Simulation summary

| crystal | case | method | remark | result |
|---|---|---|---|---|
| wurtzite AlN with Mg on 25% of the cation sites and Ti on 25% of the cation sites | stress-free, one quasi-random Al24Mg12Ti12N48 cell, lowest unconstrained path found for polarization reversal in 48 formula units | r2SCAN+rVV10 | - | volume per cation site (at the transition state) 21.72 Å³; c/a ratio (at the transition state) 1.349; theoretical band gap (at the transition state) 1.2 eV |
| otherwise H-covered Si(001)-2×1, with one P atom just under the site | reaction SiH2Cl2(g) → SiH2Cl* + Cl* (dissociative adsorption) at the two atoms of one dimer (bare Si and bare Si), 2.36 nm² cell | RPBE//r2SCAN+rVV10 | not checked against measurements | adsorption energy before reaction (negative if bound) 0.21 eV; reaction energy (from the separated reactants to the product) -0.64 eV |